Simulation summary

We ran r2SCAN + Landauer transport on the Al(111) (fcc)/IrAl(110) (CsCl-type) contact (bottom-up layer order, 13:7 surface-cell ratio, up to 1.1% applied strain, close-packed rows parallel) (remark: this method missed its lab check on sharp joins of pure metals; an idealized interface) and found that its RA is 3.76 fΩ m², its R̄ (incident from bottom Al) is 87.7 %, its average reflection probability of electrons arriving from the overlying IrAl is 42.1 % and its Landauer conductance divided by cross-sectional area is 0.1726 ×10¹⁵ S/m². When the removal of one surface atom as CuBr2(g) on Br-adsorbed Cu(110) (θ = 2.8 Br/nm², initially adsorbate-free surface) (0.72 nm² supercell) is calculated with r2SCAN+rVV10 (remark: not checked against measurements; an upper bound), the ΔE_removal at the most favorable site found, with any ligands drawn from the surface is 5.16 eV. When a free-standing (100) nanofilm (thickness 1.29 nm) of Ni-Al compound NiAl (#221) (9 atomic layers thick, Al-terminated top and bottom, top side covered with 6.1 ordered O adatoms per nm²) is calculated with RPBE on rescaled r2SCAN geometries, the density of states at the Fermi energy per conductor atom is 0.535 states/(eV atom). We ran PBEsol ΔSCF on r2SCAN+rVV10 geometries on a surface Ru atom (bonded to 6 Al and 4 Ru, and to Cl of the adsorbate; 0.1 Å above the adsorbate-free surface's top heavy atom) beside intact adsorbed HCl on clean RuAl(110) (surface coverage 1.00 nm⁻²) (remark: its lab check passed, but had no case like this; at best metastable, as a reacted form is lower) and found that its EB(Ru 3d5/2) − EB(substrate Ru 3d5/2) is 0.07 eV. We ran PBE0-D3(BJ) on r2SCAN+rVV10 geometries on the reaction Si-O + H2O → Si-OH + H-O of one molecule with one Si-O bond in amorphous MgSiO3 (at one 1.71 Å bond picked for a low product, with the attacked Si bonded to 4 O, and the leaving O to 2 Si and 1 Mg at angles of 112° and 112° to the bond) (remark: barely checked against measurements; a learned potential made the glass; other bonds change too; probably about 0.2 eV too low, to judge by coupled cluster on molecules; the search is unsure in glasses with a metal; includes the molecule's move from another atom, where it may react more easily) and found that its ETS − E(lowest state of the molecule beside the bond) is 2.53 eV. We ran PBE0-D3(BJ) on gaseous Ge(NEt2)4 and found that its R(Ge-N), central atom-ligand is 1.830 Å, its intrinsic atomic orbital charge on the central Ge is 1.30 e and its Q_Bader of the central Ge is 2.22 e. We ran rev-vdW-DF2 on SiHOC(CH3)(CHC(CH3)(O)) adsorbed on Ru/Si-terminated CsCl-type RuSi(110) and found that its smallest bond length between C of the adsorbate and Ru of the surface is 2.25 Å, its smallest bond length between O of the adsorbate and Si of the surface is 1.70 Å, its smallest bond length between Si of the adsorbate and Ru of the surface is 2.39 Å, its d_min(Si_ads-Si_surf) is 2.75 Å, its r_max(C–C), adsorbate-internal bonds is 1.52 Å and its largest C-O bond length inside the adsorbate is 1.44 Å. When regular O atom near the a-SiO2/a-InGaZnO4 interface (model 2) (1.3 Å into the amorphous InGaZnO4 from interface 2, total charge +1, reaction: O-H → H on another O, sought towards the channel's middle) is calculated with HISS (remark: one path at one site in one model; not checked against measurements), the forward activation energy is 1.47 eV, the reverse barrier is 0.41 eV and the energy of the final state relative to the initial state is 1.07 eV. When the reaction AlH(hfac)* → AlH* + hfac* on Al-terminated θ-CuAl2(001) (hfac: hexafluoroacetylacetonate) is calculated with RPBE//rev-vdW-DF2 (remark: the barrier may be too low, as DFT didn't follow the whole path; DFT didn't follow the whole path), the activation energy from the adsorbed reactant is 1.17 eV. We ran PW6B95-D3(BJ)//ωB97X-D3(BJ) on the gas-phase ligand exchange SiCl(CH3)3 + Si2H6 → SiH(CH3)3 + SiH3SiH2Cl (remark: not checked against measurements) and found that its enthalpy change from reactants to products at 298 K is 28.2 kJ/mol. We ran HSE06 ΔSCF on r2SCAN+rVV10 geometries on an F atom (bonded to Si of the surface) of reacted NF3 (split into F2N (on Si) and F (on Si)) on Si(111), with one H on each top Si atom (coverage 0.87 per nm²) (remark: not checked against measurements; other products may be lower) and found that its chemical shift ΔEb of the fluorine 1s binding energy relative to fluorine bonded to nitrogen in NF3 vapour is -4.53 eV. When Ru(acac)(CO)2 adsorbed on Ru(0001) precovered with 15.7 Si per nm² (1.59 nm² cell, acac: acetylacetonate) is calculated with optB88-vdW//rev-vdW-DF2 (remark: the same calculation in rev-vdW-DF2 missed its lab check on clean surfaces; the search may have missed a lower arrangement of the layer; it binds differently on the clean surface), the adsorption energy difference from the bare surface (positive if weaker) is -0.04 eV. We ran scalar-relativistic PBE0 on the Fe–Kr pair (neutral atoms, isolated) (head-on approach along the lowest potential curve found, at the stated c.m. energy) (remark: not checked against measurements) and found that its minimum internuclear distance at a collision energy of 1 eV is 2.247 Å, its minimum internuclear distance at a collision energy of 3 eV is 1.908 Å, its minimum internuclear distance at a collision energy of 10 eV is 1.589 Å, its minimum internuclear distance at a collision energy of 30 eV is 1.311 Å, its minimum internuclear distance at a collision energy of 100 eV is 1.028 Å and its minimum internuclear distance at a collision energy of 300 eV is 0.801 Å. We ran LAK on r2SCAN geometries on an In atom (bonded to 5 O; 3.89 Å from the defect) at an O vacancy holding two H (charge 0; as two H on metals; the missing O was bonded to 2 In and 1 Ga; nearest metals Ga at 1.7 Å, In at 2.0 Å, In at 2.4 Å, Ga at 3.3 Å and Zn at 3.8 Å) in amorphous InGaZnO4 of low density (4.75 g/cm³) (remark: such values missed their lab check, which had only other elements; a learned potential made the glass) and found that its C_Q (e²qQ/h) of ¹¹⁵In is 224 MHz. When Si on N's site in wurtzite GaN (P63mc) (net spin 0 μB at charge +3 and 1 μB at charge +2) is calculated with r2SCAN + one-dimensional multiphonon theory with HSE06 coupling (remark: it has rearranged away from the named sites; one charge is never the lowest (negative U); the same atoms are lower as another defect; the repulsion is overstated; such values missed their lab check badly, and real capture can be far faster), the hole-capture cross section of the +2 charge state at 300 K, direct multiphonon process is 4.5e-20 cm². When V_O defect in the interface region of a-HfO2 on a-In3GaZn2O8 (2.8 Å into the amorphous In3GaZn2O8 from interface 2, total charge 0, reaction: the O vacancy + H2 → 2 H on its cations) is calculated with HSE06 + transition-state theory with a kT/h prefactor (remark: one path at one site in one model; not checked against measurements), the log10 kf (kf in s⁻¹, ZPE-corrected) at 125 °C is 5.9, the log10 kf (kf in s⁻¹, ZPE-corrected) at 400 °C is 9.0, the decadic logarithm of the ZPVE-corrected rate constant of the reverse reaction in s⁻¹ at 125 °C is -0.7 and the decadic logarithm of the ZPVE-corrected rate constant of the reverse reaction in s⁻¹ at 400 °C is 5.1. We ran optB88-vdW//r2SCAN+rVV10 on the reaction aniline → NHPh* + H* (by N-H scission) on a-Al2O3 surface covered with fluorine at 7.2 atoms/nm² (surface cell area 1.11 nm²) (remark: r2SCAN+rVV10 missed its lab check on barriers; includes a rearrangement of the surface; one patch of a glass that a learned potential made; the slab has a lower form) and found that its reaction barrier from the adsorbed state is 1.84 eV. When an extra Cu atom in amorphous AlN (charge +1, mean over cells) is calculated with DFT (r2SCAN) (remark: a learned potential made the glass), the Bader atomic charge of Cu at the TS of the hop is 0.31 e, the transition-state total magnetic moment for migration is 0 μB, the shortest interatomic distance to Cu at the migration transition state is 1.95 Å and the elastic strain energy of the glass network at the migration transition state is 2.12 eV. When the reaction O-HfBr3* + NH3 → O-HfBr2(NH2)* + HBr (co-reactant's ligand exchange; following O-H* + HfBr4 → O-HfBr3* + HBr; the grafted Hf is bonded to one O and one OH of the surface) on α-cristobalite SiO2(101) with single silanols (one OH per surface Si) at 4.9 per nm² (1.63 nm² supercell) is calculated with r2SCAN+rVV10, the lower bound on the TS imaginary frequency is 196 cm-1. When the reaction Co(iPr-dad)2(g) + 3/2 SiH3Cl(g) → CoSi(s) + 2 CH3CH(CH3)NCCHNC(CH3)CH3(g) + 1/2 SiHCl3(g) + 4 H2(g) (iPr-dad: 1,4-diisopropyl-1,4-diazabutadiene) is calculated with r2SCAN+rVV10//rev-vdW-DF2 (remark: this method missed its lab check, putting depositions too far uphill), the reaction energy from total electronic energies is 3.04 eV, the Gibbs free energy of reaction at 200 °C and 1 bar partial pressure of each gas is -0.38 eV, the Gibbs free energy of reaction at 300 °C and 1 bar partial pressure of each gas is -0.97 eV and the Gibbs free energy of reaction at 400 °C and 1 bar partial pressure of each gas is -1.57 eV. When the (132) surface of CoSi2 (fluorite structure, unreconstructed, terrace ending in a whole Si-Co-Si layer, vicinal to (111), third lowest-energy edge termination in PBEsol at midway chemical potentials, whose least coordinated atom is Co with 4 neighbours, with 1 fewer Si atom per period than the crystal and its terraces would have) is calculated with DFT (PBEsol) (remark: not checked against measurements), the workfunction is 4.61 eV. When a stack of orthorhombic Hf0.5Zr0.5O2 between W(001) electrodes (interface-2) is calculated with hybrid DFT (HSE06) (remark: one small model of the interface; this method failed its lab check), the n-type Schottky barrier height (metal Fermi level to oxide CBM) is 1.59 eV. We ran r2SCAN + a Boltzmann size-effect model on the Li-Mg-In compound Li2MgIn (#225) ((001) single crystal, in-plane transport perpendicular to [110], fully diffuse surface scattering (p = 0)) (remark: not checked against measurements; its bulk resistivity comes from a calculation that missed its lab check) and found that its resistivity at 295 K for a film thickness of 5 nm is 17.3 μΩ cm, its resistivity at 295 K for a film thickness of 10 nm is 13.4 μΩ cm and its resistivity at 295 K for a film thickness of 20 nm is 11.1 μΩ cm. We ran r2SCAN-D4//PBE0-D3(BJ) on the gas-phase reaction SbMe2(OSiMe3) → SbMe2 + OSiMe3 (remark: not checked against measurements) and found that its BDE at 298 K is 343.7 kJ/mol.